Cs2ThBrI5 [I4mm], Ra substituting for Cs, 1 in 8 by SCAN (remark: doubtful: it includes the strain energy of another functional's geometry) -> substitution energy 0.95 eV
tetragonal WTa [P4/nmm], Pb_{Ta} center, 1 in every 16 substituted by r2SCAN+SOC (remark: doubtful: it includes the strain energy of another functional's geometry) -> substitution energy 2.28 eV
orthorhombic WBa₂O₅ [Pnma], Ag_{W} center, 1 in every 4 substituted by GGA-PBEsol -> substitution energy 12.15 eV
CuAu-ordered copper indium sulfide [P4̄m2], Al_{In} center, 1 in every 8 substituted by r²SCAN -> substitution energy -1.23 eV
tetragonal InAu₁₂Pd₃ [P4/mmm], Fe_{Pd} center (site 1 of 2), 1 in every 6 substituted by GGA-PBEsol -> substitution energy 1.15 eV
NbIr [P4/mmm], Ta substituting for Nb, 1 in 16 by AM05 (remark: doubtful: it includes the strain energy of another functional's geometry) -> substitution energy -0.12 eV
monoclinic strontium pyrovanadate (Sr₂V₂O₇) [C2/m], Ta_{V} center, 1 in every 6 substituted by r2SCAN+rVV10 -> substitution energy -0.88 eV
CuCo3Ni2S8 [R3m], Cd substituting for Ni (4-fold site), 1 in 4 by DFT-LDA (remark: doubtful: it includes the strain energy of another functional's geometry) -> substitution energy 0.91 eV
stannite copper cadmium tin sulfide, Ge_{Cd} center, 1 in every 4 substituted by WC (remark: doubtful: it includes the strain energy of another functional's geometry) -> substitution energy 1.48 eV
wolframite-type ScTaO4 [P2/c], Ga substituting for Ta, 1 in 4 by MACE-MPA-0 (machine-learned potential) -> substitution energy 8.23 eV
orthorhombic ordered Ba₀.₅Ca₀.₅O [Pnma], Rb_{Ba} center, 1 in every 8 substituted by GGA-PBEsol -> substitution energy 3.88 eV
triclinic Al₇Co₃MoTa [P1], Pb_{Al} center (next to 10 Al, 1 Mo and 1 Ta), 1 in every 21 substituted by r²SCAN -> substitution energy 2.01 eV